DFT results

Measurements on In (I4/mmm) find a mean surface energy of 0.63 J/m² (generally measured just below melting point). DFT (PBE) gives the (10-10) surface plane of indium (#194) (thickness t = 11.6 Å) (remark: doubtful: it includes the strain energy of another functional's geometry) a surface energy of 0.3 J/m2.

DFT (PBE) predicts that the (110) surface plane of CrIrCoPb (#216) (thickness t = 4.5 Å) (remark: doubtful: the run may have ended in a false, metastable or unconverged electronic or spin state) has a surface energy of 0.8 J/m2.

In experiments on CdO (Fm-3m), the mean surface energy is 0.5 J/m² (rough surface enthalpy from heat of dissolution of powder, heat of solution calorimetry). r2SCAN meta-GGA predicts that the (110) surface plane of cadmium oxide (#216) (thickness t = 3.6 Å) (remark: doubtful: it includes the strain energy of another functional's geometry) has a surface energy of 0.9 J/m2.

MACE-MPA-0 (machine-learned potential) gives the (001) surface of WGeSi (Cmcm) (11.6 Å film) a surface energy of 1.5 J/m2.

WC gives the (110) surface of NbBi (I41md) (4.1 Å film) (remark: doubtful: it includes the strain energy of another functional's geometry) a surface energy of 1.0 J/m2.

PBE+D3(BJ) gives the (100) surface plane of CsLiTeO4 (#82) (thickness t = 12.1 Å) (remark: doubtful: it includes the strain energy of another functional's geometry) a surface energy of 0.3 J/m2.

PET-OMat-S (machine-learned potential) gives the (010) surface plane of ZrTiSi2 (#31) (thickness t = 6.8 Å) a surface energy of 2.2 J/m2.

PET-OMat-S (machine-learned potential) gives the (11-20) surface plane of AlBAs2 (#160) (thickness t = 9.3 Å) a surface energy of 0.5 J/m2.

SevenNet-l3i5 (machine-learned potential) predicts that the (111) surface plane of Au3Zn (#221) (thickness t = 7.0 Å) has a surface energy of 0.6 J/m2.

DFT (PBE) predicts that the (11-20) surface plane of YAuGe (#186) (thickness t = 6.7 Å) has a surface energy of 1.2 J/m2.

MACE-MPA-0 (machine-learned potential) predicts that the (010) surface of PdNiSi2 (Pmc21) (17.8 Å film) has a surface energy of 1.7 J/m2.

revPBE+D3(BJ) predicts that the (100) surface plane of GeSiO4 (#113) (thickness t = 8.6 Å) (remark: doubtful: it includes the strain energy of another functional's geometry) has a surface energy of 1.4 J/m2.